Simulation summary

| Formula | Space group | Method | Lattice parameter along the a axis [Å] |
|---|---|---|---|
| Mn12Ni9Tl2P6 | Fm-3m | PBE | 11.12 |